Simulation summary

According to LAK, an atomically thin sheet of ZrTi$_2$Sn$_2$Se$_{10}$ has a CBM depth below vacuum of 5.27 eV.
According to HSEsol, the ordered SrSe$_{0.8}$Te$_{0.2}$ (0 0 1) surface (I4/m, tetragonal) (t$_{film}$ = 6.3 Å) has a CBM depth below vacuum of 1.99 eV.
At the HISS level, the (11-20) surface of Th2N2Se (P-3m1) (8.0 Å film) shows a CBM depth below vacuum of 1.92 eV.
At the hybrid DFT (HSE06) level, the SrIn$_2$I$_4$ (1 0 0) surface (C2/m, monoclinic) (t$_{film}$ = 6.1 Å) shows a CBM depth below vacuum of 2.98 eV.
At the DFT-PBEsol level, a (001) surface slab of TiO$_2$ (film thickness ~7 Å) shows a CBM depth below vacuum of 4.16 eV.
At the DFT (LDA) level, a sheet of AgBSe2 shows a CBM depth below vacuum of 4.15 eV.
According to hybrid DFT (HSE06), the SrTe$_2$ (1 0 0) surface (I4/mcm, tetragonal) (t$_{film}$ = 6.9 Å) has a CBM depth below vacuum of 3.61 eV.
At the DFT (r2SCAN) level, the (110) surface of K3CrH6 (Fm-3m) (8.9 Å film) shows a CBM depth below vacuum of 1.63 eV.
According to DFT-PBEsol, the Ag$_2$GeS$_3$ (0 1 0) surface (Cc, monoclinic) (t$_{film}$ = 6.0 Å) has a CBM depth below vacuum of 4.94 eV.
According to DFT (LDA), the HgP$_2$ (1 0 0) surface (Pna2$_1$, orthorhombic) (t$_{film}$ = 14.7 Å) has a CBM depth below vacuum of 3.32 eV.
According to DFT-PBEsol, the Cu$_2$SiSeTe$_2$ (1 0 0) surface (Cmc2$_1$, orthorhombic) (t$_{film}$ = 12.2 Å) has a CBM depth below vacuum of 4.00 eV.
According to N12-SX, the CdO (1 0 1) surface (I4/mcm, tetragonal) (t$_{film}$ = 8.0 Å) has a CBM depth below vacuum of 4.06 eV.